Computed values

* RhAl2 (space group Fm-3m): PBEsol formation energy -0.6 eV per atom
* SiCoGe (space group P-62m): PBE (remark: doubtful: it includes the strain energy of another functional's geometry) formation energy 0.3 eV per atom